PET-OMat-S (machine-learned potential) predicts that orthorhombic In₂Mg₅Sr [Immm] (remark: doubtful: it relaxed to a cell whose proportions differ from the given one's by over 8%) has a bulk modulus of 31 GPa.